Calculated properties

amorphous oxide with a metal composition of In:Ga:Zn = 4:2:3, Ga atom (bonded to 4 O; to 5 O without the defect; 2.19 Å from the defect) at an O vacancy holding two H (charge +2; as one H on metal and a hydroxyl; the missing O was bonded to 2 In and 2 Ga; nearest metals Ga at 1.8 Å, Ga at 2.2 Å, In at 2.4 Å, In at 2.5 Å and Zn at 3.5 Å); r²SCAN (remark: such values missed their lab check; a learned potential made the glass); quadrupole interaction constant C_Q of the ⁷¹Ga nucleus 25.4 MHz; electric-field-gradient (EFG) asymmetry η 0.38
bare Ge(100), with buckled dimers (p(2×2)), S atom (bonded to H and C, and to Ge of the surface) of intact adsorbed EtSH, coverage 0.78 per nm²; r2SCAN ΔSCF on r2SCAN+rVV10 geometries (remark: its lab check passed, but had no case like this; less sure, as electrons probably drifted into a level that the hole pulls down); S 2p3/2 core-level binding energy (CLBE, from the surface's pre-adsorption vacuum level, aligned to one measured peak) 168.88 eV
monoclinic HfO2 (space group P21/c) in which strontium substitutes for 6.25% of the cations, filling one by one consecutive cation layers normal to b of the polar phase, and 3.12% of the oxygen sites are left empty to compensate, relaxed lattice, Hf30Sr2O62 simulation cell; HSE06 on r2SCAN+rVV10 geometries (remark: not checked against measurements); calculated band gap Eg (counting any defect levels) 5.8 eV
coherent epitaxial Zr layer on clean ZrN(100), 3 atomic layers; r2SCAN+rVV10; work function 4.04 eV; shortest distance between the first layer and substrate N atoms 2.30 angstrom; magnitude of the Hirshfeld spin moment per top-layer atom 0.59 μ_B; Ed − EF of the surface layer 1.43 eV
InGaZnO4 in a low-density amorphous state at 5.24 g/cm³, O atom (bonded to 1 In, 1 Ga and 1 Zn at 1.84 to 2.20 Å), quenched sample no. 4, free of defects; HSE06 on r2SCAN geometries (remark: such values missed their lab check; a learned potential made the glass); electric quadrupole coupling constant C_Q of the O-17 nucleus 3.96 MHz
CuAl [C2/m], randomly placed Cu vacancies, 3.0 per 100 lattice sites, or 6% of the Cu sites; GGA-PBEsol; rms displacement u_rms of atoms from their lattice sites 0.07 angstrom; largest principal strain against the perfect crystal at equal volume (in any cell, uncertain by up to 2 points) 0.6 %
fluorinated monoclinic ZrO2(001), with 7.5 bridging F per nm², after adsorbing 7.5 HF per nm², A = 1.07 nm² per surface cell; r2SCAN+rVV10 (remark: a rebuilt layer, which a real surface needn't reach); initial mean Bader charge of surface O later bonded to 2 added H -1.19 e; mean net atomic charge (Bader) after modification, surface O with 2 added H neighbors -1.23 e; mean O–Zr back-bond length before modification, for back bonds that stay intact, surface O bonded to 2 of the added H 1.968 angstrom; mean bond distance from surface O carrying 2 added H to its back-bonded Zr neighbors, intact bonds, after modification 2.325 angstrom
reaction Al(CH3CH(CH2)CH3)(dmap)* → Al(dmap)* + CH3CH(CH2)CH3* on Al-terminated θ-CuAl2(001), dmap: 1-dimethylamino-2-propoxide; RPBE//rev-vdW-DF2; activation energy from the adsorbed reactant 0.78 eV
amorphous oxide with a metal composition of In:Ga:Zn = 3:1:1, In atom (neighbours O at 2.05, 2.11, 2.21 and 2.27 Å; nearest metal Zn at 2.79 Å; 2.06 Å from the defect) with the most spin in its sphere at an O vacancy (charge +1; the missing O was bonded to 2 In and 2 Zn; nearest metals Zn at 1.7 Å, In at 2.1 Å, Zn at 2.3 Å, In at 2.4 Å and In at 3.8 Å); HSE06 on r2SCAN geometries (remark: not checked against measurements; a learned potential made the glass; it may ionize in a larger cell; this method's Ga and In couplings were 30 to 70% too small in two measured radicals; the isotropic part lacks core polarization; this form is never the stable one in HSE06); ¹¹⁵In isotropic hyperfine coupling constant 2724 MHz; principal hyperfine parameter Aii of ¹¹⁵In (smallest in magnitude) 2655 MHz; intermediate-magnitude principal value of the ¹¹⁵In hyperfine tensor 2659 MHz; A_max(¹¹⁵In) (hyperfine principal value of largest magnitude) 2857 MHz
monoclinic (P21/c) ZrO2 with Be on 3.12% of the cation sites and compensating vacancies on 1.56% of the O sites, clamped to the polar phase's (001) plane at +2% biaxial strain, in its own lowest orientation, one quasi-random Zr31BeO63 cell; r2SCAN+rVV10 (remark: not checked against measurements); short lattice constant of the pseudocubic cell 5.132 angstrom; intermediate edge length of the pseudocubic cell 5.179 angstrom; long-axis lattice parameter of the pseudocubic cell 5.375 angstrom
beta-Si3N4, native Si interstitial (Si_i), global-minimum configuration found for each charge state; HSE (remark: not checked against measurements); E_f(strained) − E_f(unstrained) for q = +2 at EF = E_VBM, hydrostatic ΔV/V0 = -1.5% 100 meV; E_f(strained) − E_f(unstrained) for q = +2 at EF = E_VBM, hydrostatic ΔV/V0 = +1.5% -99 meV; strain-induced shift in formation energy under -2% in-plane biaxial strain on (001), q = +2, EF = E_VBM 417 meV; strain-induced shift in formation energy under +2% in-plane biaxial strain on (001), q = +2, EF = E_VBM -385 meV; ΔE_form (-1% strain, uniaxial stress ∥ [100], q = +2, EF at VBM, most stable orientation) 55 meV; ΔE_form (+1% strain, uniaxial stress ∥ [100], q = +2, EF at VBM, most stable orientation) -69 meV
amorphous oxide with a metal composition of In:Ga:Zn = 3:1:2, In atom (bonded to 6 O; 3.56 Å from the defect) at an O vacancy (charge 0; the missing O was bonded to 3 In and 1 Zn; nearest metals Zn at 1.5 Å, In at 2.0 Å, In at 2.4 Å, In at 2.7 Å and In at 3.4 Å); LAK on r2SCAN geometries (remark: such values missed their lab check, which had only other elements; a learned potential made the glass; includes a lasting rearrangement of the glass); ¹¹⁵In NQCC (C_Q) -90 MHz
Si40O40N18C10H14 model of amorphous SiOCN with 11 at.% hydrogen, one HCl molecule, at one cell's bottleneck, in a ring of 8 Si, 1 C, 2 N and 5 O atoms, centred 2.19 Å from the nearest atom of the undisturbed glass, closest contact H to H 2.09 Å; transition-state theory on r2SCAN+rVV10 (remark: not checked against measurements; the glass is a bond-switching model; may hold only below about 10^3 Pa; for the intact gas, which may also react with the glass; uncertain by an order of magnitude or more; a real film may be far more permeable); common logarithm of that cell's permeation coefficient in mol/(m s Pa) for a dilute gas at 25 °C -24.1
bare Cu(111) surface, reaction RuO4 → RuO3* + O* at a full inhibitor layer of 2,2,6,6-tetramethyl-3,5-heptanedione (enol) (bound by Hthd → C11H19O2* + ½ H2; 1.3 per nm²), in-plane cell area 1.48 nm², pressure of the gas 10 Pa; transition-state theory on rev-vdW-DF2//r2SCAN+rVV10 (remark: not checked against measurements; from a constrained structure, not a true saddle; the inhibitors move aside, over an unknown barrier; the product can fall back, so it assumes a further step that takes 1 s; with estimated vibrations); lg(r_net / s⁻¹) per site, competing pathways excluded, T = 150 °C -6.6; lg(r_net / s⁻¹) per site, competing pathways excluded, T = 250 °C -5.2; lg(r_net / s⁻¹) per site, competing pathways excluded, T = 350 °C -4.3
HfO2/Si(001) interface with a nearby oxygen vacancy, 5.3 Å into the amorphous HfO2 film, measured from interface 1 (top (001) surface of Si in contact with HfO2), site with 3-fold coordination to Hf; TASK (remark: one site in one model; one charge is only metastable; the defect moves or rebonds away from this site; not converged with the cell's size; a lower structure may be missing; the same calculation in HSE06 missed its lab check); ε(+2/+1) − E_VBM, Si 2.26 eV
the gas-phase silylation Hf(CH3O)4 + Si2H6 → Hf(CH3O)3(SiH3) + SiH3OCH3; PW6B95-D3(BJ)//ωB97X-D3(BJ) (remark: not checked against measurements); ΔH_rxn at 298 K 69.6 kJ mol⁻¹
clean (2 × 1) Si(001) surface, band of the Si-C stretch of CH3 bonded to Si (mixed with the wag of SiH2 bonded to C and Ge; one mode per cell) at the reacting site after the step SiH3CH3(g) → SiH2CH3* + H* (at neighbouring atoms of two dimers in one row (bare Si and bare Ge)), A_cell = 2.4 nm²; r2SCAN+rVV10 (remark: the product may have lower forms); average length of the bonds undergoing the stretching vibration 1.871 angstrom; axial component of the bond's Cartesian interatomic force constant 14.1 eV/Å²; band composition (share of the assigned motion) 63 %
Cl at the Cu(111)/TaN(0001) coincidence interface with Ta-terminated WC-type TaN, substitutional at the most loosely packed Cu site, 0.66 nm² per solute, 4:3 supercell matching, rotation 30°, in-plane strain in TaN of -0.6% and -0.6%; r²SCAN (remark: not checked against measurements; an idealized interface, with no sites tried inside the TaN); segregation energy relative to a substitutional site in bulk Cu (negative = favorable segregation) -0.53 eV
freestanding Hf0.5Zr0.5O2 membrane with (001) faces and 12 cation layers, derived from the polar oIII polymorph (Pca2_1), c-axis polarization, alternating hafnium and zirconium planes, uptake of 1 OH⁻ per 26 Å² on the positive face and as many H⁺ on the negative face; r2SCAN+rVV10 (remark: not checked against measurements); polar displacement at the film centre normalised to bulk, projected on the bulk polarisation direction 108 %; in-plane polar displacement of cations relative to anions at the film centre (magnitude) 0.002 angstrom; cation off-centering with respect to the anion sublattice in the middle of the film, toward the positive face 0.313 angstrom
isolated system of one neutral bromine atom and one neutral silver atom, lowest state found, impact parameter b = 0, vs. Ecm; scalar-relativistic MP2 (remark: not checked against measurements); classical turning point at 1 eV 1.818 angstrom; classical turning point at 3 eV 1.741 angstrom; classical turning point at 10 eV 1.584 angstrom; classical turning point at 30 eV 1.378 angstrom; classical turning point at 100 eV 1.124 angstrom; classical turning point at 300 eV 0.899 angstrom
Σ7 (21-30)[0001] symmetric tilt grain boundary in hcp Ti; LDA + Landauer transport (remark: the same calculation in r2SCAN missed its lab check; a lower structure may exist; may depend on the cell's size; its magnetic state is unsure); AR 2.23 fΩ m²; R̄ 58.7 %; G/A (Landauer) 0.2635 ×10¹⁵ S/m²
single H substituting for one O in amorphous In–Ga oxide of composition In:Ga = 1:1, site mean; HISS (remark: a learned potential made the glass; not checked against measurements; some of its traps are shallow in r2SCAN, and may ionise in a larger cell); (+1/-1) level's depth below the conduction band minimum -0.44 eV; trap depth below EC of the (+1/-1) level, after any downhill migration hop in each charge state -0.52 eV
the gas-phase ligand exchange CuCl + SiH2Cl2 → CuH + SiHCl3; ωB97X-D3(BJ); activation entropy at 298 K and 1 bar relative to the separated reactants on the singlet surface -142.0 J/(mol K); zero-point energy of the singlet transition state relative to the separated reactants -0.9 kJ mol⁻¹
gas-phase oxidative addition Rh(Me-amd)(CO)2 + H2 → RhH2(Me-amd)(CO)2, Me-amd: N,N'-dimethylacetamidinate; transition-state theory with Eckart tunneling on ωB97M-V//ωB97X-D3(BJ) (remark: this method missed its lab check on rates; may be far slower at low pressure); log10(k∞/k_coll) at 100 °C -13.9; log10(k∞/k_coll) at 200 °C -11.7; log10(k∞/k_coll) at 300 °C -10.2; log10(k∞/k_coll) at 400 °C -9.2
SiMe3Cl adsorbed on α-cristobalite SiO2(101) with 4.9 Si-CH3 per nm², coverage 0.61 × 10¹⁴ cm⁻², molecular state; RPA+rSE@PBEsol//r2SCAN+rVV10 (remark: not checked against measurements); adsorption energy (negative if bound) -0.30 eV
amorphous In-Ga-Zn oxide (In:Ga:Zn = 1:3:2), O vacancy holding one H (charge 0; as H on metal; the missing O was bonded to 2 Ga and 1 Zn; nearest metals Ga at 1.7 Å, Ga at 1.8 Å, Zn at 2.0 Å, Ga at 3.5 Å and Zn at 3.6 Å); HSE06 on r2SCAN geometries (remark: not checked against measurements; a learned potential made the glass; this form is never the stable one in HSE06); rms width of the whole ESR spectrum from In, Ga and H hyperfine coupling 117.6 mT; standard deviation of the complete electron paramagnetic resonance line shape from hyperfine coupling to all indium, gallium and hydrogen nuclei but the single largest contributor 8.8 mT; spin participation ratio (as a fraction of a cell of about 170 atoms) 0.025
amorphous oxide with a metal composition of In:Ga:Zn = 4:1:1, O atom (bonded to 3 In and 1 Zn; 3.87 Å from the defect) at an O vacancy holding one H (charge +1; as H on metal; the missing O was bonded to 1 In and 2 Ga; nearest metals Ga at 1.8 Å, In at 2.3 Å, Ga at 2.7 Å, In at 3.6 Å and In at 3.6 Å); LAK on r2SCAN geometries (remark: such values missed their lab check; a learned potential made the glass); electric quadrupole coupling constant C_Q of the O-17 nucleus -2.25 MHz
aqueous reaction Si(NHSiH3)3-NH2 + HF2⁻ (Si–N scission, SiN_x cluster model), associative attack at 1 molar etchant, with 3 more water molecules included explicitly; DLPNO-CCSD(T)/CBS//B3LYP-D4 plus ωB97M-V/SMD solvation (remark: this method missed its lab check; the change with temperature is unreliable; ωB97M-V's Si-N barriers are far below those from measured etch rates); log10 k (Eyring, per bond, k in s⁻¹, 80 °C, 1 M etchant) 4.8
3C-SiC [F-43m, #216], substitutional Hf on the C site (Hf_C), q = +2, Hf displaced from the lattice site on relaxation, similar to a vacancy–interstitial complex; PBEsol (partly with r2SCAN force constants) + T-matrix (remark: not checked against measurements; the defect's scattering is probably a little low; a weak resonance can come from the cell's size; from a small supercell, whose images affect the defect strongly); ν_res for phonon scattering 3.5 THz
clean Si(001)-2×1, with its top layer of Sb, neutral Al atom on Si's site, 2.36 nm² cell; rev-vdW-DF2//r2SCAN+rVV10 (remark: r2SCAN+rVV10 missed its lab check); segregation energy from the ninth to the second atomic layer, negative if favourable -0.46 eV; ΔE_seg (L9 → L3, trough site between dimer rows), <0 favourable -0.32 eV; E(layer 4, between dimer rows) − E(layer 9) -0.19 eV; segregation energy from the ninth to the fourth atomic layer (under a dimer row), negative if favourable 0.12 eV; energy of the atom in the sixth layer relative to the ninth layer -0.01 eV
gas-phase ion-pair dissociation e⁻ + C2F5I → CF3CFI⁺ + F⁻ + e⁻, parent molecule: pentafluoroiodoethane; B2GP-PLYP-D3(BJ)//ωB97X-D3(BJ) (remark: not checked against measurements); thermodynamic threshold energy at 0 K 9.97 eV
hydrogen occupying interstitial sites at the (110) twin boundary of MnP-structured NiSi, GB solute coverage = 2.94 atoms nm⁻²; r²SCAN; nearest-neighbour H–Ni spacing (minimum) 1.66 angstrom; nearest-neighbour H–Si spacing (minimum) 1.89 angstrom; QTAIM (Bader) atomic charge of the H solute -0.29 e; increase in normal expansion over the pure, solute-free grain boundary 0.07 angstrom